Calculated properties

gas-phase dissociative electron attachment e⁻ + TeMe(vinyl) → Te(vinyl) + CH3⁻ by r²SCAN-D4//ωB97X-D3(BJ) (remark: not checked against measurements) => thermodynamic threshold (T = 0 K) 2.17 eV